Simulation summary

Within DD-PBE0 on HSE06 geometries, a Si dopant on a Hf site in monoclinic HfO2 (charge -1, spin 1/2, about C1 symmetry, nucleus: O with 3 Hf at 2.07 to 2.15 Å, 2.66 Å from the atom with the most spin) is found to have an isotropic part of the ¹⁷O hyperfine tensor of -26.7 MHz, an anisotropic part b of the ¹⁷O hyperfine interaction (A∥ = a_iso + 2b) of -3.98 MHz, an eQV_zz/h at the ¹⁷O nucleus of 0.94 MHz and an atomic spin population (Voronoi partitioning) of 0.040 electrons. Within r2SCAN on HSE06 geometries, C on O's site next to N on O's site in α-Al2O3 (R-3c) (charge +2, spin 1/2, about C1 symmetry, nucleus: O with 4 Al at 1.84 to 1.96 Å, 2.64 Å from the atom with the most spin) (remark: in a test radical the isotropic part was over 25% off the all-electron value) is found to have an isotropic part of the ¹⁷O hyperfine tensor of -12.5 MHz and an anisotropic part b of the ¹⁷O hyperfine interaction (A∥ = a_iso + 2b) of -4.66 MHz. Be on Si's site in α-quartz SiO2 (P3221) (charge -1, spin 1/2, about C1 symmetry, nucleus: O with 1 Si at 1.61 Å and 1 Be at 1.65 Å, with the most spin) was studied in DD-PBE0 on HSE06 geometries, where its isotropic part of the ¹⁷O hyperfine tensor equals -56.3 MHz, its anisotropic part b of the ¹⁷O hyperfine interaction (A∥ = a_iso + 2b) equals -84.2 MHz and its atomic spin population (Voronoi partitioning) equals 0.521 electrons.